Computed values

crystal; space group; case; functional; remark; result
a-InZnO (In:Zn = 1:2); -; "Zn atom (bonded to 4 O; 2.03 Å from the defect) at an O vacancy (charge +2; the missing O was bonded to 5 Zn; nearest metals Zn at 2.0 Å, Zn at 2.1 Å, Zn at 2.1 Å, Zn at 2.5 Å and Zn at 2.5 Å)"; r2SCAN; "not checked against measurements; a learned potential made the glass; includes a lasting rearrangement of the glass; without the cell's charged background, about 0.2 eV higher per unit of positive charge; with the core hole its sign may differ"; "ΔEB(Zn 1s, initial state) with respect to the pristine-film Zn average 0.01 eV; initial-state contribution to the Zn 1s binding energy shift, referenced to the same atom with no defect present -0.24 eV"
wurtzite GaN; P63mc; F on N's site next to Mn on Ga's site, charge +2, spin 2, about Cs symmetry, nucleus: N with 1 Mn at 1.92 Å and 3 Ga at 1.97 to 1.98 Å, 1.92 Å from the atom with the most spin; HSE06; -; net p-electron spin within the atom's projector augmented-wave sphere -0.072 electrons